{"compound": "NaAgH2S2", "space_group": "Pccm, No. 49", "method": "DFT-PBE", "lattice constant a [Å]": 5.397, "length of lattice vector b [Å]": 6.404, "unit-cell edge length c [Å]": 7.155, "mass per unit volume [g/cm^3]": 2.646, "average nearest-neighbor distance [Å]": 1.821}
{"compound": "Al2B2N3P", "space_group": "P3m1, No. 156", "method": "DFT (r2SCAN)", "computed bandgap energy [eV]": 1.12}
{"compound": "Ga2AlP3", "space_group": "P3m1, No. 156", "method": "DFT-PBE", "Voigt–Reuss–Hill shear modulus [GPa]": 49.58, "Hill-averaged Young's modulus [GPa]": 122.9, "elastic stiffness c11 [GPa]": 153.4, "elastic stiffness c12 [GPa]": 46.16, "elastic stiffness c13 [GPa]": 36.61}
{"compound": "TiSi (titanium monosilicide)", "space_group": "Cmmm, No. 65", "system": "+1.5% (001) biaxial strain", "method": "DFT-PBE", "density of electronic states g(E) within roughly 0.2 eV on either side of the Fermi level [states/eV per atom]": 0.594, "energy relative to the unstrained structure [meV atom⁻¹]": 3.796, "average in-plane stress (tensile positive) [GPa]": 2.895}
{"compound": "ordered W0.5Mo0.5Zn6", "space_group": "R-3m, No. 166", "system": "(0001) in-plane biaxial strain of -4.5%, no out-of-plane cell relaxation", "method": "DFT-PBEsol", "largest atomic spin magnetic moment [μ_B]": 0.000}
{"compound": "Cu6SnSb", "space_group": "Pmm2, No. 25", "system": "under uniaxial strain of +3% in the [001] direction, other dimensions fixed", "method": "DFT-PBE", "average nearest-neighbor distance [Å]": 2.663, "shortest Cu nearest-neighbour distance [Å]": 2.614, "maximum first-shell Cu–neighbour separation r_max [Å]": 3.217}
{"compound": "HfNbN2", "space_group": "Imma", "system": "at 5 GPa", "method": "DFT-PBEsol", "density of electronic states g(E) within roughly 0.4 eV on either side of the Fermi level [states/eV per atom]": 0.359}
{"compound": "Sb2S3 (antimony trisulfide)", "space_group": "R-3m, No. 166", "method": "PBE0", "computed minimum direct band gap [eV]": 1.071, "experiment": "Sb2S3 (Pnma): smallest direct gap = 1.72 eV (single crystal, optical absorption)"}
{"compound": "GaFe3O6", "space_group": "R3, No. 146", "system": "keeping the InFe3O6 lattice", "method": "DFT-PBE", "magnetic moment [μ_B/atom]": 0.50}
{"compound": "RuFe6", "space_group": "C2/m, No. 12", "method": "DFT-PBEsol", "lattice constant a [Å]": 16.27, "length of lattice vector b [Å]": 3.996, "unit-cell edge length c [Å]": 2.474, "mass per unit volume [g/cm^3]": 9.050, "average nearest-neighbor distance [Å]": 2.422, "angle between the a and c axes of the conventional cell [deg]": 95.98}
{"compound": "HfSiC2", "space_group": "R3m, No. 160", "system": "P = 9 GPa", "method": "DFT-PBE", "lowest ω_opt(Γ) (< 0 if imaginary) [cm⁻¹]": 119.3}
{"compound": "InGaAlN3", "space_group": "P3m1, No. 156", "method": "DFT (r2SCAN)", "remark": "doubtful: it includes the strain energy of another functional's geometry", "formation energy per atom [eV/atom]": -0.68}